Within r2SCAN, Nb2OF8 (space group C2/m) is found to have an atomic volume of 13.7 Å^3/atom. Within r2SCAN, RaZn2O3 (space group Immm) is found to have an atomic volume of 13.8 Å^3/atom.